Compound  Case  Theory  Remark  C_Q(⁶⁷Zn) [MHz]
low-density a-InGaZnO4 (ρ = 5.24 g/cm³)  Zn atom (bonded to 4 O at 1.90 to 2.06 Å), no defects, quench #5  HSE06 on r²SCAN geometries  such values missed their lab check; a learned potential made the glass  -24.3